DFT results

At the DFT-r2SCAN level, trigonal V₃SeCl₇ (P3m1, no. 156) shows a calculated Eg of 0.30 eV.

At the DFT-HSE06 level, chalcopyrite CuGaSe2 (I-42d) shows a calculated Eg of 1.36 eV. Experiment gives it a band gap of 1.67 eV (chalcopyrite, direct).

According to DFT-r2SCAN, tetragonal V₈NbZr₃Ca₄O₃₂ (I4̄2m, no. 121) has a calculated Eg of 0.52 eV.

At the DFT-HSE06 level, cubic BiCs₃Se₃ (P2₁3, no. 198) shows a calculated Eg of 2.84 eV.